Formula; Space group; Functional; Magnetic moment [Bohr magnetons per atom]
As2 Ni1 Sr1 V1; I-4m2, No. 119; LDA; 0.2